- Ga1 W3 (Pm-3n): PET-OMAD-S (machine-learned potential) formation energy 0.08 eV per atom
- Bi1 Hf4 Ir4 Sb3 (P-43m): r²SCAN-L formation energy -0.87 eV per atom
- Mg1 N1 Sr2 Zn1 (P4/mmm): DFT (PBEsol) formation energy -0.35 eV per atom
- C1 N3 Nb4 (Cmm2): revTPSS (remark: doubtful: it includes the strain energy of another functional's geometry) formation energy -1.03 eV per atom
- La1 Mg4 (I4/m): PET-MAD-S 1.6 (machine-learned potential) formation energy -0.08 eV per atom
- MnCo2Al3 (P4/mmm): SOGGA formation energy -0.49 eV per atom
- ordered Cd0.6Hg0.4S0.6Se0.4 (R3m): PET-OMat-S (machine-learned potential) formation energy -0.44 eV per atom
- Ge1 K1 Mg3 P4 Rb1 (P2): r2SCAN meta-GGA formation energy -0.64 eV per atom
- Au4 Sc1 Zn3 (P4/mmm): AM05 formation energy -0.42 eV per atom
- Al1 Ce2 O6 Ti1 (R-3): HSE06 hybrid DFT (remark: doubtful: it includes the strain energy of another functional's geometry) formation energy -3.58 eV per atom
- ordered In0.4Sc0.6N (C2/m): SOGGA (remark: doubtful: it includes the strain energy of another functional's geometry) formation energy -1.15 eV per atom
- Ca2 La1 Ru1 Sr1 (P4/mmm): vdW-DF formation energy -0.12 eV per atom
- Cu1 In1 Ni2 (Fm-3m): SCAN formation energy -0.03 eV per atom
- Mg1 Mn1 Sn1 (P4/nmm): HSE06 hybrid DFT formation energy -0.16 eV per atom
- Ga5PSb4 (R3m): PET-OMAD-S (machine-learned potential) formation energy -0.14 eV per atom
- C1 N1 Nb1 Ta1 (Pmm2): DFT-LDA formation energy -0.94 eV per atom
- Al4 N3 P1 (Cm): AM05 (remark: doubtful: it includes the strain energy of another functional's geometry) formation energy -1.01 eV per atom
- MgLu3N (Pm-3m): WC (remark: doubtful: it includes the strain energy of another functional's geometry) formation energy -0.84 eV per atom
- LaAlTa2O8 (P2/m): DFT (PBEsol) formation energy -2.96 eV per atom
- Cu3 S3 Ta1 Te1 (R3m): PET-MAD-S 1.6 (machine-learned potential) formation energy -0.65 eV per atom
- ordered Ga1.5Al0.5PBi (P3m1): OFR2 formation energy -0.13 eV per atom
- Ca4 F2 O3 (C2/m): DFT-LDA (remark: doubtful: it includes the strain energy of another functional's geometry) formation energy -3.58 eV per atom
- Ca2 I6 Sr1 (P-62m): r²SCAN+SOC formation energy -1.89 eV per atom
- Pd1 Zn2 (P-3m1): vdW-DF3-opt2 formation energy -0.27 eV per atom
- Ga1 O1 (P63mc): HSE06 hybrid DFT (remark: doubtful: it includes the strain energy of another functional's geometry) formation energy -0.95 eV per atom
- Ge1 Rh1 Sc1 (P-62m): SevenNet-0 (machine-learned potential) formation energy -1.03 eV per atom
- Ta2 Ti1 W3 (P4/mmm): optB86b-vdW formation energy -0.04 eV per atom
- Co1 Cr1 Fe1 Ge1 (F-43m): PET-OMat-S (machine-learned potential) formation energy -0.04 eV per atom
- Nb1 Ru1 (Pmmn): BLYP (remark: doubtful: it includes the strain energy of another functional's geometry) formation energy 0.07 eV per atom
- ordered Mo0.5W1.5Ta (P2/m): MACE-MPA-0 (machine-learned potential) formation energy -0.09 eV per atom
- B2 C1 Ir2 La1 (I4/mmm): vdW-DF3-opt1 formation energy -0.60 eV per atom
- Al1 Nb1 Pd2 (P4/mmm): HSE06 hybrid DFT formation energy -0.73 eV per atom